hexagonal titanium diboride (P6/mmm, No. 191), brittle cleavage parallel to the (10-10) crystallographic plane, AlB2-type structure, with a stepped cut in a cell of 3.02 × 6.45 Å / RPBE on rescaled r2SCAN geometries (remark: not checked against measurements) / relaxed cleavage energy (sum over both faces, most stable structure found in r2SCAN) 7.77 J m-2
trigonal intermetallic Pd2Al3 (P-3m1, No. 164), brittle cleavage parallel to the (10-10) crystallographic plane, D513 structure, cut between atomic planes 1.22 Å apart, with Al outermost on one side and Pd and Al on the other / r2SCAN+rVV10 on r2SCAN geometries (remark: not checked against measurements) / ideal work of separation to form two surfaces relaxed with (1×1) periodicity 3.52 J m-2 / unrelaxed work of separation (both surfaces combined) 3.81 J m-2 / σ_max of the rigid traction–separation curve (estimated at the r²SCAN peak position) 21.3 GPa